r2SCAN+rVV10 predicts that monoclinic TiSn₂As₄ (space group P2₁/m) has an energy of formation of -0.27 eV per atom.
r2SCAN predicts that monoclinic W₃Ge₂ (space group C2/m) has an energy of formation of 0.10 eV per atom.